Within HSE06, an O vacancy in amorphous In-W-Zn oxide (In:W:Zn = 3:1:2) (remark: a learned potential made the glass; not checked against measurements; the RPA puts such levels lower in energy; single trapped electrons weren't searched, and may be lower in hybrids; at some sites another trap is over 1 eV lower) is found to have a SD over sites of the +2/0 charge transition level, without a site change between charge states of 0.34 eV.